Computed values

Q: What does MACE-MPA-0 (machine-learned potential) give for HfPtSi(110) surface [Pnma, no. 62] (5.0 Å film)?
A: The surface energy γ is 1.9 J m⁻².

Task: estimate the GGA-PBEsol result for GaAl$_2$N$_3$(11-20) surface [P-3m1, no. 164] (8.7 Å film).
Answer: ionization energy 4.7 eV

Task: estimate the WC result for Be$_3$ZnS$_2$Se$_2$(11-20) surface [R3m, no. 160] (7.2 Å film).
Answer: electron affinity 3.6 eV

Q: What does MACE-MPA-0+D3(BJ) (machine-learned potential) give for a neutral Zn vacancy (site 5 of 6) in Zn6SSe3Te2 [P3m1] (36-atom cell, from the pure elements)?
A: The defect formation enthalpy ΔH$_f$ is 2.6 eV.

Task: estimate the GGA-PBEsol result for a sheet of MoSeTe [P-3m1] (2 layers).
Answer: harmonic average of the effective mass of holes over crystal directions 0.700 m_e

Q: What does LDA+U give for v$_{Hf}^{×}$ in HfTiO$_4$ (hafnium titanate) [Pmc2$_1$, no. 26] (24-atom cell)?
A: The net spin magnetisation per cell is 2 Bohr magnetons and the largest single-site spin moment (m$_{max}$) is 0.685 Bohr magnetons.

Task: estimate the GGA-PBEsol result for Mg$_4$Si$_3$GeN$_8$ [P1, no. 1] (remark: doubtful: it includes the strain energy of another functional's geometry).
Answer: heat of formation -1.2 eV atom⁻¹

Task: estimate the GGA-PBE result for TaTiGeSi$_3$ [C2, no. 5].
Answer: formation energy referenced to the C2 phases of Ti$_2$GeSi$_3$ and Ta$_2$GeSi$_3$ -15.13 meV per atom

Q: What does GGA-PBEsol give for W$_2$Ni$_3$Si Laves phase?
A: The mean density of states in a window of roughly ±0.4 eV centred on E$_F$ is 0.948 states/eV per atom.

Q: What does PET-OMat-S (machine-learned potential) give for Hf$_2$Nb$_4$B$_5$ [C2, no. 5]?
A: The heat of formation is -0.5 eV atom⁻¹.

Task: estimate the GGA-PBEsol result for Ru$_3$Sb(111) surface [Pm-3m, no. 221] (9.0 Å film).
Answer: mean density of states in a window of roughly ±0.2 eV centred on E$_F$ 1.619 states/eV per atom

Q: What does GGA-PBEsol give for CrFeTe$_2$ [P-3m1, no. 164]?
A: The average volume per atom is 19 A^3/atom.

Q: What does PBE+U give for rutile titanium dioxide(101) surface (9.9 Å film) (remark: doubtful: it includes the strain energy of another functional's geometry)?
A: The surface energy γ is 1.3 J m⁻².
When TiO2 (rutile, P42/mnm) is measured, the mean surface energy is 2.2 J/m² (calorimetry).

Q: What does RPBE give for Ge$_6$SnSi [Pm, no. 6]?
A: The average volume per atom is 26 A^3/atom.

Q: What does LDA give for the (11-20) surface of Pb2SeTe [R-3m] (9.0 Å film) (remark: doubtful: it includes the strain energy of another functional's geometry)?
A: The surface energy γ is 0.5 J m⁻².

Task: estimate the PET-OMat-S (machine-learned potential) result for Pt$_6$Li$_3$Pd [Pm, no. 6].
Answer: modulus of rigidity (Hill average) 64.25 GPa, Young's modulus E in the Hill approximation 168.5 GPa, highest Γ-point phonon frequency of the simulation cell 449.0 cm⁻¹ and formation energy referenced to the R-3m phases of Pt$_3$Pd$_2$ and Pt$_3$Li$_2$ -19.75 meV per atom

Task: estimate the PET-OMAD-S (machine-learned potential) result for the (11-20) surface of CdZnSeTe [R3m] (8.6 Å film).
Answer: surface energy γ 0.3 J m⁻²

Task: estimate the LDA result for a vanadium atom occupying a Sn lattice site (next to 3 S and 3 Se) in Sn$_2$S$_3$Se [P3m1, no. 156] (1 in 8) (remark: doubtful: it includes the strain energy of another functional's geometry).
Answer: substitution energy -0.7 eV

Q: What does revPBE give for a (111) film of Ni$_3$Fe (about 8 Å thick, with Pt for the outermost Ni) (remark: doubtful)?
A: The spin polarization near the Fermi level is -50.01 %.

Q: What does GGA-PBE give for a (111) film of Li$_2$Te (lithium telluride) (about 11 Å thick, with Na for the outermost Li)?
A: The electron affinity is 1.1 eV.

Task: estimate the revTPSS result for Zr substituting for Sc (site 2 of 2) in Sc3AlN4 [I4/mmm] (1 in 12) (remark: doubtful: it includes the strain energy of another functional's geometry).
Answer: substitution energy 0.1 eV

Q: What does optB86b-vdW give for anti-rutile dititanium nitride(100) surface (12.4 Å film) (remark: doubtful: it includes the strain energy of another functional's geometry)?
A: The surface energy γ is 3.1 J m⁻².

Q: What does GGA-PBE give for a sheet of SnGeBi2Sb2Te8?
A: The average nearest-neighbor distance is 3.040 Å, the thickness t measured between outermost atomic centres is 11.13 Å, the lattice parameter a is 4.372 Å, the lattice parameter b is 7.598 Å, the mean bond length at the Sn site for 6-fold coordination is 3.151 Å and the mean bond length at the Ge site for 6-fold coordination is 3.050 Å.

Task: estimate the r2SCAN+D4 result for Sb$_4$SeS$_3$Te$_2$ [Pm, no. 6].
Answer: harmonic average of the effective mass of holes over crystal directions 0.342 m_e and formation energy referenced to the R3m phases of Sb$_2$Se$_2$Te and Sb$_2$S$_2$Te -7.161 meV per atom